Fe2CoNiB4 in Pm, -1% biaxial strain in the (100) plane | PBE | electronic DOS in a window of about ±0.2 eV centered on the Fermi energy: 0.439 states/eV per atom | spin polarization ratio near the Fermi energy: -55.32 % | maximum spin magnetic moment on a single atom: 0.862 μB
PtS2 in #164, -1.6% (0001) biaxial strain | PET-MAD-S 1.6+D3(BJ) (machine-learned potential) (remark: doubtful: it relaxed to a cell whose proportions differ from the given one's by over 8%) | wavenumber of the lowest-lying optical phonon at the Brillouin zone centre (negative if imaginary): 305.4 cm⁻¹
ScNbCS in #160 | PBE | electronic DOS in a window of about ±0.2 eV centered on the Fermi energy: 0.305 states/eV per atom | average Fermi velocity: 3.097 10⁵ m/s
ordered SnS0.5Te0.5 in #166 | PET-OMAD-S (machine-learned potential) | polycrystalline shear modulus in the Voigt-Reuss-Hill approximation: 24.28 GPa | Hill Young's modulus E_H: 63.01 GPa | C11: 81.84 GPa | C12: 28.99 GPa | C13: 43.74 GPa | C33: 70.31 GPa